With PBEsol, we obtain for KBiTi2O6 [Pmc21] an atomic volume of 12.2 Å³/atom.
Calculations on ReO2 [P42/mnm] with r²SCAN yield a maximum local magnetic moment of 0.52 μB, a magnetisation μ0M of 0.00 T, an absolute DOS spin polarization at EF of 0.0 % and an energy by which FM order is favored over the best competing order of -25 meV per magnetic atom.
With r²SCAN, we obtain for Li2CaC [Fm-3m] an atomic volume of 12.0 Å³/atom.
With HSE06, we obtain for Ga2UO6 [P-31m] a theoretical band gap Eg of 3.15 eV.